DFT results

one palladium atom on a free-standing, defect-free hexagonal BN monolayer, at its landing site
functional: r²SCAN+rVV10
net atomic charge of Pd from Bader analysis: 0.06 e
Hirshfeld-partitioned spin magnetization on Pd: 0.00 μ_B
total magnetic moment: 0 μ_B
d_min(Pd–N): 2.12 Å

one Pd atom on a free-standing 1H-MoSe2 sheet with a MoSe3 vacancy complex cut from the top side, three Se neighbours of the missing Mo being absent, as adsorbed, incident from above
functional: r²SCAN+rVV10
net atomic charge of Pd from Bader analysis: -0.11 e
Hirshfeld-partitioned spin magnetization on Pd: 0.00 μ_B
total magnetic moment: 0 μ_B
d_min(Pd–Se): 2.41 Å
d_min(Pd–Mo): 3.02 Å